Calculated properties

formula; symmetry; theory; result
Rb2AgCl2F2; I4/mmm; HSE06; "maximum magnitude of the atomic-sphere moment μ(Ag) 0.52 Bohr magnetons; maximum magnitude of the atomic-sphere moment μ(Cl) 0.14 Bohr magnetons"
AgBr2Cl; Cm; r2SCAN+rVV10; "4d orbital population per Ag atom (occupied states) 9.9; occupied Ag 4d band centre relative to the VBM -2.59 eV; 4p orbital population per Br atom (occupied states) 5.1; occupied Br 4p band centre relative to the VBM -2.70 eV; 3p orbital population per Cl atom (occupied states) 5.4; occupied Cl 3p band centre relative to the VBM -3.23 eV"
W2AlGe3; P4mm; r2SCAN; "5d orbital population per W atom (occupied states) 5.3; centre of gravity of the occupied W 5d states with respect to the Fermi energy -2.48 eV; 3p orbital population per Al atom (occupied states) 2.1; centre of gravity of the occupied Al 3p states with respect to the Fermi energy -4.44 eV; 4s orbital population per Ge atom (occupied states) 1.3; centre of gravity of the occupied Ge 4s states with respect to the Fermi energy -8.83 eV"
ScPdP; P21/m; r2SCAN; "real part of the dielectric function at 633 nm 16; ε″(633 nm) 17"